Calculated properties

According to DFT (r2SCAN), Cu at the Ir Σ3 (111)[1-10] symmetric tilt GB (fcc) (Ir-site substitution, d = 2.2 Å from the GB plane, GB area per solute 0.77 nm²) (remark: this method missed its lab check) has a dopant or impurity segregation energy, bulk Ir substitutional site as zero (negative if trapped) of -0.11 eV.